First-principles data

Calculations on orthorhombic Ga2Al2N3Sb (space group #35) with M11-L yield a calculated band gap of 0.0 eV.

With rVV10, we obtain for monoclinic tin oxalate (SnC2O4) (space group #15) a lowest optical phonon at the zone centre (negative if imaginary) of 69.92 cm⁻¹.

Calculations on Pd4CuAl3 (space group P4/mmm) with hybrid DFT (HSE06) yield a density of states within about 0.2 eV of the Fermi level of 0.273 states/eV per atom.

Calculations on Sn4PbSi3 (space group R3m) (on the lattice of Sn4GeSi3) with DFT (PBEsol) yield a density of states within about 0.2 eV of the Fermi level of 0.182 states/eV per atom.

With DFT (r2SCAN), we obtain for Hg3ZnS2Se2 (space group Cmm2) a lattice constant a of 8.330 Å, a lattice constant b of 8.413 Å, a lattice constant c of 5.914 Å, a density of 7.125 g/cm³ and a mean distance to the nearest neighbour of 2.467 Å.

Calculations on monoclinic Sc3SiTe2 (space group #12) with WC yield a density of states within about 0.4 eV of the Fermi level of 0.439 states/eV per atom.

Calculations on rhombohedral MgAgCl3 (space group #148) with DFT-LDA (remark: without LO-TO splitting) yield a highest zone-center phonon frequency of 304 cm-1.

Calculations on HfTi2C3 (space group P-3m1) (at 5 GPa) with optPBE-vdW yield a density of states within about 0.4 eV of the Fermi level of 0.144 states/eV per atom.

With PBEsol+DMFT, we obtain for CrIrAu2 (space group P4/mmm) a calculated band gap of 0.0 eV.

With hybrid DFT (HSE06), we obtain for orthorhombic LiGaSSe (space group #24) ((010) biaxial strain, ε = -3%) a lowest optical phonon at the zone centre (negative if imaginary) of 91.31 cm⁻¹.

Calculations on hexagonal CuAl2Si (space group #194) with DFT (PBEsol) (remark: without LO-TO splitting) yield a highest zone-center phonon frequency of 324 cm-1.

With DFT (r2SCAN), we obtain for orthorhombic BaMg (space group #51) a density of states within about 0.4 eV of the Fermi level of 0.949 states/eV per atom.

With DFT (PBEsol), we obtain for tetragonal ScPtAg (space group #107) a resistivity times mean free path, ρλ (mean over directions) of 12.79 10⁻¹⁶ Ω m², a resistivity times mean free path, ρλ (in the basal plane) of 14.02 10⁻¹⁶ Ω m², a resistivity times mean free path, ρλ (along c) of 10.90 10⁻¹⁶ Ω m² and a Poisson's ratio (Hill average) of 0.365.

Calculations on cubic ScAlF6 (space group #225) with DFT (r2SCAN) yield a static dielectric constant of 6.

With DFT-LDA, we obtain for trigonal HfPt2S4Se2 (space group #164) (same cell size and shape as HfSn2S4Se2) a calculated smallest direct gap of 1.056 eV.

Calculations on 211 MAX phase vanadium aluminium carbide ((10-10) biaxial strain, ε = -1%) with DFT (r2SCAN) yield a volume of 12 Å³/atom.